- InAgMg2S4 (Cm): PBEsol (remark: doubtful) static dielectric constant 9
- LiBrF4 (I-4): r2SCAN static dielectric constant 5